Calculated properties

compound & system & theory & remark & imaginary vibrational frequency of H in the fixed host, lowest of three modes [cm^-1] & vibrational wavenumber of H in the frozen host (intermediate of three modes) [cm^-1] & H vib. freq. (highest of 3, fixed host) [cm^-1] \\
\hline
added hydrogen atom in amorphous Ti42C17N41 & in one cell, at the highest saddle of the easiest endless path, with nearby atoms N 1.30, Ti 1.83, Ti 2.10 Å away & r2SCAN & a learned potential made the glass & 944 & 708 & 1576 \\